Calculated properties

Calculations on intermetallic TaNb<sub>2</sub>Sn (space group No. 40) with r2SCAN yield a R(450 nm) of 52 %, a R(550 nm) of 55 %, a R(633 nm) of 57 % and a R(650 nm) of 57 %.
Calculations on intermetallic SrPt<sub>4</sub>Sn<sub>12</sub> (space group No. 204) with r2SCAN yield a Pt–Sn nearest-neighbor distance of 2.68 Å and a Sr–Sn nearest-neighbor distance of 3.60 Å.